Calculated properties

[PBEsol] L10 CuAu: density of states within about 0.2 eV of the Fermi level = 0.291 states/eV per atom
[PBE] GeBiGaS4 in I-4m2, at 0.5 GPa (remark: doubtful): density of states within about 0.2 eV of the Fermi level = 0.099 states/eV per atom